First-principles data

Compound	Space group	Theory	Bulk modulus B0 [GPa]
Li1 O6 Pr2 Ta1	P21/c	r2SCAN meta-GGA	113
Er1 Rh3 Si2	Imma	r2SCAN meta-GGA	189